Computed values

r2SCAN meta-GGA gives O vacancy with added N near the amorphous HfO$_{2}$/amorphous In$_{2}$O$_{3}$ interface (2.0 Å into the amorphous HfO2 from interface 1) (remark: one site in one model; shallow levels aren't counted; the passivant doesn't stay bonded at the defect; the defect moves or rebonds away from this site; includes a wider rearrangement of the stack; a more oxidized form may be more stable) a thermodynamically stable charge state with E$_{F}$ at the valence band maximum of amorphous In$_{2}$O$_{3}$ of 5 e and a stable defect charge for the Fermi level at the bottom of the conduction band of amorphous In$_{2}$O$_{3}$ of 4 e.

PBEsol with a finer k-mesh on r2SCAN+rVV10 geometries predicts that a shorted PbTiO$_{3}$-based FeCAP (P4mm phase, (001) orientation) with Al(001) electrodes (16 cation planes thick, ending in TiO2 below and PbO above, fcc Al strained to fit the film, abrupt single-domain model, polarized toward the top interface) (remark: the same calculation in HSE06 missed its lab check; carriers spilled into the film in r2SCAN+rVV10, so barriers and fields reflect a pinned band edge, not the interface) has a conduction-band offset from the electrode Fermi level (P away from the interface) of -0.13 eV, an n-type Schottky barrier with polarisation pointing towards the interface of 0.33 eV, a p-type Schottky barrier with polarisation pointing away from the interface of 1.85 eV and a hole injection barrier at the electrode to which the polarization points of 1.39 eV.

RPBE at r2SCAN's lattice predicts that Be on Ga's site next to interstitial Be in wurtzite GaN (space group P63mc) (charge +1, Cs symmetry) has a shortest Be–N bond length at the defect of 1.589 angstrom and a 2nd smallest bond length r(Be–N) at the defect centre of 1.685 angstrom.

B2GP-PLYP-D3(BJ)//ωB97X-D3(BJ) predicts that the gas-phase ion-pair formation e⁻ + AlCl(NMe2) → AlCl⁻ + NMe2⁺ (rearranged) + e⁻ (remark: not checked against measurements) has a reaction threshold energy from thermochemistry at 0 K of 7.60 eV.

r2SCAN+rVV10 predicts that a shorted capacitor of wurtzite Zn0.67Mg0.33O (0001) between Rh-ended RhAl(001) electrodes (8 cation planes thick, ordered alloy with zigzag chains of the rarer cation, CsCl-type RhAl strained to fit the film, abrupt single-domain model, planes counted from the interface that the polarization points away from) (remark: not checked against measurements; the electrode is strained by up to 5.8%) has a Fermi-level density of states of cation layer 1 of 0.019 per eV per cation, a Fermi-level density of states of cation layer 2 of 0.0011 per eV per cation, a Fermi-level density of states of cation layer 3 of 0.00012 per eV per cation, a Fermi-level density of states of cation layer 4 of 2.5e-05 per eV per cation, a Fermi-level density of states of cation layer 5 of 7.6e-05 per eV per cation and a Fermi-level density of states of cation layer 6 of 0.00096 per eV per cation.

one-shot HSE06 on r2SCAN+rVV10 orbitals and geometries gives a free-standing (001) slab of polar orthorhombic (Pca21) Hf$_{0.5}$Zr$_{0.5}$O$_{2}$ with 8 cation layers (polar axis c, Hf and Zr in alternate planes, 1×2 cell, with 1 × (O²⁻ added on the positive face and O²⁻ taken off on the negative face) per 53 Å² cell) (remark: not checked against measurements; rough, as the bare film leaves this phase) a (E − E$_{bare}$)/N for N charge pairs placed on the film's surfaces of 3.402 eV.

binary-encounter-Bethe (BEB) theory on G0W0 levels//ωB97X-D3(BJ) predicts that gaseous AsFBr2 (name: dibromofluoroarsine) (remark: not checked against measurements) has an electron-impact ionisation rate coefficient for Maxwellian electrons at kT = 2 eV of 3.3e-16 m³/s, an electron-impact ionisation rate coefficient for Maxwellian electrons at kT = 3 eV of 2.9e-15 m³/s, an electron-impact ionisation rate coefficient for Maxwellian electrons at kT = 5 eV of 1.9e-14 m³/s and an electron-impact ionisation rate coefficient for Maxwellian electrons at kT = 10 eV of 9.5e-14 m³/s.

LAK on r2SCAN geometries predicts that an O atom (bonded to 4 Ga; to 3 Ga without the defect; 3.89 Å from the defect) at interstitial H (charge +1; as a hydroxyl; nearest metals Ga at 2.4 Å, Ga at 2.5 Å, Ga at 2.9 Å, In at 3.0 Å and Ga at 3.1 Å) in In-Ga-O in the amorphous phase (In:Ga at. ratio 1:5) (remark: such values missed their lab check; a learned potential made the glass; includes a lasting rearrangement of the glass) has a ¹⁷O C_Q of 2.76 MHz.

PBE0-D3(BJ)/SMD//B3LYP-D4 with no outer waters gives the aqueous conversion of [Ni(CH2N5)2(OH)(H2O)3]⁻ (octahedral, triplet, ligand bound by 2 ring N) to [Ni(CH2N5)2(OH)(H2O)]⁻ (square planar, singlet, ligand bound by 2 ring N) (balanced by liquid water; ligand, in any protonation state: 5-aminotetrazolate) (remark: not checked against measurements; a species may have a lower form) a standard Gibbs free energy change at 25 °C of 32.3 kJ/mol.

detailed balance with unit sticking on rev-vdW-DF2 predicts that CH$_{3}$CHCH$_{2}$ on Si/Ti-terminated Ti$_{5}$Si$_{3}$(0001) (remark: this method missed its lab check on binding energies; the program warned about an electronic state) has a log10(k$_{des}$/s⁻¹) at 200 °C of -2.1, a log10(k$_{des}$/s⁻¹) at 300 °C of 1.3 and a log10(k$_{des}$/s⁻¹) at 400 °C of 3.7.

r2SCAN meta-GGA predicts that Au-site Ca (CaAu) in Al$_{2}$Au (space group No. 225) (rich limits set by the pure elements or spontaneous vacancies, ignoring other compounds) (remark: not checked against measurements) has a dissolution energy of Ca from bulk Ca (Au-rich) of 3.61 eV and a dissolution energy of Ca from bulk Ca (Al-rich) of 2.16 eV.

RPBE//r2SCAN+rVV10 gives the reaction AsH2C(CH3)3(g) + CH3* → AsHC(CH3)3* + CH4(g) (exchange with a surface group; the molecule's H atom bonds to the surface group's C atom, and the rest of the molecule stays on the surface) at a surface In atom on otherwise clean 2×2 reconstruction of the InP(111)A face (a neighbouring P bears H, 1.80 nm² cell) (remark: not checked against measurements) a binding energy before reaction (negative if bound) of -0.02 eV, an E$_{rxn}$ (separated products vs. separated reactants) of -0.83 eV, a pre-desorption reaction energy, from separated reactants to adsorbed products of -0.71 eV and a desorption energy of the gaseous product of -0.12 eV.

r2SCAN meta-GGA predicts that 4H-SiC (P63mc) with Sb on 0.781% of the C sites (3.8×10²⁰ cm⁻³) (periodic array of neutral dopants, site beside 4 Si (hexagonal), at the undoped r2SCAN lattice, site symmetry 3m) (remark: not checked against measurements; another form is close in energy, and other methods may prefer it) has a Δ$_{SOC}$(E$_{F}$ − E$_{C}$) for the undoped host with rigid bands at the same electron concentration n of 0.000 eV.

HSE06 hybrid DFT predicts that an O vacancy (VO) in ZnGaInO$_{4}$ (space group No. 10) (Ga and Zn ordered in rows, charge +1, spin 1/2, on the O site with 3 In and 1 Zn at a mean 2.12 Å, about Cs symmetry, nucleus: In with 6 O at 2.15 to 2.21 Å, 5.81 Å from the atom with the most spin) (remark: this charge is never the stable one) has a ¹¹⁵In nuclear quadrupole coupling constant of 152 MHz, a quadrupolar asymmetry parameter η$_{Q}$ of 0.52, a N↑ − N↓ in the atom's Voronoi cell of 0.002 electrons and a s-projected spin magnetization within the atom's PAW sphere of 0.002 electrons.

r2SCAN on HSE06 geometries gives Os on Hf's site in monoclinic HfO2 (space group P21/c) (charge +3, spin 1/2, about C1 symmetry, nucleus: O with 1 Os at 1.83 Å and 2 Hf at 2.27 to 2.28 Å, 1.83 Å from the atom with the most spin) an oxygen-17 quadrupole coupling constant (QCC) of 5.92 MHz and a N↑ − N↓ in the atom's Voronoi cell of 0.044 electrons.

transition-state theory on HSE06-D3(BJ)//r2SCAN+rVV10 predicts that the reaction O-BH2* + H2O → O-BH(OH)* + H2 (co-reactant's ligand exchange; following O-H* + BH3 → O-BH2* + H2; the grafted B is bonded to one O of the surface) on α-cristobalite SiO$_{2}$(101) with a single-silanol density of 4.9 nm⁻² (1.63 nm² cell) (remark: r2SCAN+rVV10 missed its lab check on barriers) has a log10 of the gas-surface reaction rate per available site (s⁻¹) at a reactant partial pressure of 1 Torr and 100 °C of 1.9, a log10 of the gas-surface reaction rate per available site (s⁻¹) at a reactant partial pressure of 1 Torr and 200 °C of 1.5, a log10 of the gas-surface reaction rate per available site (s⁻¹) at a reactant partial pressure of 1 Torr and 300 °C of 1.3, a log10 of the gas-surface reaction rate per available site (s⁻¹) at a reactant partial pressure of 1 Torr and 400 °C of 1.1, a decadic logarithm of the unimolecular rate constant (s⁻¹) for reaction of the adsorbed complex at 100 °C of 2.8 and a decadic logarithm of the unimolecular rate constant (s⁻¹) for reaction of the adsorbed complex at 200 °C of 4.8.